Calculated properties

parallel bilayer of SnS2 on GaSe in AbbA AbC stacking, atomic planes listed from the bottom, A/B/C for anions, layers strained to share one in-plane unit cell by rev-vdW-DF2 (remark: not checked against measurements) → electrostatic potential of the top vacuum region relative to the bottom one -59.6 mV